hybrid DFT (HSE06) gives BaZnSbI (space group R-3m) a calculated band gap of 0.4 eV. DFT (r2SCAN) gives EuGa2Sb2O7 (space group R32) an electrons per atom (filled shells, Eu 5d) of 0.7, a band centre from the valence band top (filled shells, Eu 5d) of -6.27 eV, an electrons per atom (filled shells, Eu 4f) of 6.9, a band centre from the valence band top (filled shells, Eu 4f) of -0.06 eV, an electrons per atom (filled shells, Ga 4s) of 0.5 and a band centre from the valence band top (filled shells, Ga 4s) of -9.27 eV. DFT (r2SCAN) gives YMnSi2 (space group Pnma) a nearest neighbours (Mn–Si) of 2.38 Å, a nearest neighbours (Si–Si) of 2.41 Å and a nearest neighbours (Y–Si) of 2.93 Å. DFT (r2SCAN) predicts that Sr2Ga2Ge3 (space group Cmcm, #63) has a wavelength (dip in reflectance) of 450 nm and a reflectance (dip in reflectance) of 51 %. r2SCAN+rVV10 gives MnSbSe4 (space group P2/m) a mean Bader charge (Mn) of 1.15 e, a mean Bader charge (Sb) of 1.14 e and a mean Bader charge (Se) of -0.57 e. DFT (r2SCAN) gives ScPtGa2 (space group Cmcm, #63) a mean Bader basin volume (Sc) of 11.4 Å³, a mean Bader basin volume (Pt) of 24.3 Å³ and a mean Bader basin volume (Ga) of 15.9 Å³. DFT (r2SCAN) gives FrRuF6 (space group R-3m, #166) a formation energy of -2.4 eV per atom. r2SCAN+rVV10 gives C20H34N2NiO10 (space group P-1, #2) a distance to the next valence band of its spin of 0.69 eV and a distance to the valence top of the other spin of 0.54 eV. hybrid DFT (HSE06) gives (O2)Sb(Cl2)F6 (space group P-1, #2) a sizes of the largest moments within atomic spheres (O) of 0.39 μB and a sizes of the largest moments within atomic spheres (Cl) of 0.13 μB. hybrid DFT (HSE06) gives Na3Tl3RuO8 (space group C2/m) a calculated band gap of 0.9 eV. r2SCAN+U predicts that UMoO5 (space group Pcca, #54) has a field gradient Vzz (Mo) of 19.9 ×10²¹ V/m², a field gradient's asymmetry (Mo) of 0.29, a quadrupole coupling size (Mo) of 10.6 MHz and a highest NQR line (Mo) of 3.12 MHz. hybrid DFT (HSE06) gives Bi2WO4(TeO3)2 (space group C2/c, #15) a calculated band gap of 3.9 eV. DFT (r2SCAN) predicts that LaFeP2 (space group P4/nmm, #129) has a resistivity times mean free path along worst axis of 63.9 ×10⁻¹⁶ Ω m². r2SCAN with spin–orbit coupling predicts that NH4Be(NH3)F3·NH3 (space group P212121) has a valence spin splitting of 0.00 meV and a conduction spin splitting of 0.00 meV. DFT (r2SCAN) gives Sr4SnN4 (space group P-1, #2) an elastic constant (C11) of 131 GPa, an elastic constant (C12) of 54.1 GPa, an elastic constant (C13) of 45.2 GPa, an elastic constant (C22) of 131 GPa, an elastic constant (C23) of 56.0 GPa and an elastic constant (C33) of 106 GPa. DFT (r2SCAN) gives Ge14Si17P (space group Pm, #6) an electrons per atom (filled shells, P 3p) of 3.5 and a band centre from the Fermi level (filled shells, P 3p) of -6.01 eV. r2SCAN+rVV10 gives BaS2F10 (space group C2/c) an elastic constant (C11) of 25.7 GPa, an elastic constant (C12) of 13.0 GPa, an elastic constant (C13) of 8.9 GPa, an elastic constant (C22) of 62.9 GPa, an elastic constant (C23) of 21.2 GPa and an elastic constant (C33) of 22.4 GPa. r2SCAN+rVV10 gives Mn(SCN)2·4H2O (space group P21/c, #14) a hole mass (at 18° from [101]) of 38 m_e. DFT (r2SCAN) gives Sr2AgAu4Al3 (space group P-4m2, #115) an interband ε2 (3 eV) of 4.4 and an interband ε2 (5 eV) of 5.2. DFT (r2SCAN) predicts that ScCuAu4Al2 (space group R-3m, #166) has a reflectance (450 nm) of 53 %, a reflectance (550 nm) of 54 %, a reflectance (633 nm) of 63 % and a reflectance (650 nm) of 66 %. DFT (r2SCAN) gives La3Ni8In (space group R3m, #160) a states at the Fermi level of 0.59 per eV per atom. DFT (r2SCAN) predicts that SrPu4O12 (space group C2/m, #12) has a magnetic moment of 0.0 μB per atom. r2SCAN+rVV10 predicts that Sr2AlSiP (space group P21/m, #11) has a shear modulus of 23.8 GPa, a Young's modulus of 59.5 GPa, a Poisson ratio of 0.25, a density of 3.08 g/cm³, a hydrostatic bulk modulus of 38.6 GPa and a universal anisotropy index of 0.58. r2SCAN shifted to the HSE06 gap gives strontium fluorapatite (Sr5(PO4)3F) an onset of direct absorption at 1 per μm of 8.13 eV, a calculated onset above band gap of 1.00 eV, an onset of direct absorption at 10 per μm of 8.58 eV, a direct absorption at 589 nm of 0.00 per μm and an efficiency of an ideal solar cell 0.5 μm thick by direct absorption of 0.0 %.